With CHGNet 0.3.0 (machine-learned potential), we obtain for TaNbO5 (space group C2/m) (P = 6 GPa) an average volume per atom of 13.9 Å³ per atom.

With PET-OMAD-S (machine-learned potential), we obtain for a two-dimensional crystal of SnS2 (remark: without LO-TO splitting) a top zone-centre optical mode of 351 1/cm.

Calculations on RbK2Mn2F7 (space group I4/mmm) (under biaxial strain of +0.5% in the (001) plane) with MACE-MPA-0 (machine-learned potential) (remark: not the ground state) yield a lowest q = 0 optical phonon frequency ν_opt (minus sign if imaginary) of 59.86 1/cm.

Calculations on MgCdTe2 (space group P-4m2) (under uniaxial strain of +2.4% in the [001] direction) with GLLB-SC yield a computed Eg of 2.66 eV.